First-principles data

Task: estimate the MACE-MPA-0 (machine-learned potential) result for PbSrZr2O6 (Fm-3m, cubic).
Answer: bulk modulus 159 GPa

Q: What does r2SCAN give for half-Heusler ScNiSb?
A: The bulk modulus is 112 GPa.

Task: estimate the PBE result for Ba2HfZrO6 (P4/mmm, tetragonal).
Answer: bulk modulus 152 GPa

Task: estimate the PET-MAD-S 1.6 (machine-learned potential) result for ideal β-cristobalite GeO2.
Answer: bulk modulus 128 GPa
Measurements on GeO2 (rutile, P42/mnm) find a bulk modulus of 258 GPa (K' fixed at 7).